- Co solute at the (10-12)[1-210] STGB in hcp Ru, 1.46 solute atoms per nm²: DFT (PBEsol) (remark: the same calculation in r2SCAN missed its lab check) segregation energy at the most favorable segregation site, referenced to the lowest-energy bulk Ru site (negative means segregation is favorable) -0.55 eV